LDA run on tetragonal RbMgSb [P4/nmm, No. 129], at 1.5 GPa (remark: doubtful) finished: average high-frequency dielectric constant = 7.771, polarization-averaged long-wavelength refractive index = 2.788
r²SCAN+D3(BJ)-ATM run on Na2CdSnS4 [I-4] finished: average high-frequency dielectric constant = 4.203, polarization-averaged long-wavelength refractive index = 2.050, birefringence Δn (n_e − n_o) = 0.012
r²SCAN+D3(BJ)-ATM run on two-layer pseudowollastonite (CaSiO₃) finished: average high-frequency dielectric constant = 2.717, polarization-averaged long-wavelength refractive index = 1.648 [measured: refractive index = 1.611 (pseudowollastonite, at 589 nm)]
PBEsol run on rhombohedral ZnAlAsS [R3m, No. 160], +3% biaxial strain in the (10-10) plane (remark: doubtful) finished: average high-frequency dielectric constant = 7.923, polarization-averaged long-wavelength refractive index = 2.815
PBEsol run on cubic ordered Mg₂Sn₀.₅Si₀.₅O₄ [F4̄3m, No. 216] finished: average high-frequency dielectric constant = 3.394, isotropic average of the lattice thermal conductivity tensor at 300 K = 10.28 W/(m·K), isotropic average of the lattice thermal conductivity tensor at 300 K in the absence of isotopic disorder = 10.48 W/(m·K), polarization-averaged long-wavelength refractive index = 1.842, birefringence Δn (n_e − n_o) = 0.000
r2SCAN run on Na2In3Br5 [C2/m] finished: average high-frequency dielectric constant = 4.532, polarization-averaged long-wavelength refractive index = 2.129
PBEsol run on monoclinic SnHg₂TeSSe [P2₁, No. 4], at 1 GPa (remark: doubtful) finished: average high-frequency dielectric constant = 16.84, polarization-averaged long-wavelength refractive index = 4.103
PBEsol run on tetragonal AgCu₂VSe₄ [P4̄2m, No. 111] (remark: doubtful) finished: average high-frequency dielectric constant = 8.168, isotropic average of the lattice thermal conductivity tensor at 300 K = 4.419 W/(m·K), lattice thermal conductivity perpendicular to the c axis at 300 K = 4.888 W/(m·K), c-axis lattice thermal conductivity at 300 K = 3.480 W/(m·K), isotropic average of the lattice thermal conductivity tensor at 300 K in the absence of isotopic disorder = 4.466 W/(m·K), polarization-averaged long-wavelength refractive index = 2.858